Computed values

Task: estimate the HSE06 result for Er on Cd's site in zinc-blende CdS in F-43m (remark: a further charge may be stable; this method missed its lab check).
Answer: highest stable defect charge state 1 e and lowest stable charge state 0.00 e

Task: estimate the DD-RSH-CAM result for a Sb substitutional on Si in β-Si<sub>3</sub>N<sub>4</sub> (remark: this method missed its lab check).
Answer: highest stable defect charge state 1 e